formula, case, functional, remark, initial-state energy EIS referenced to the isolated neutral passivated dangling bond and H₂(g) [eV], FS energy vs. lone neutral passivated center and H₂(g) [eV]
"near-interface Ga dangling bond backed by three N, SiO₂ on the polar faces of Al₀.₂₅Ga₀.₇₅N", "0.6 Å into the Al0.25Ga0.75N from interface 1, the metal face, (0001), of Al0.25Ga0.75N against SiO2, total charge 0, reaction: Ga-H + H′2 → Ga-H′ + HH′", r²SCAN+rVV10, one path at one site in one model; not checked against measurements, -0.08, -0.08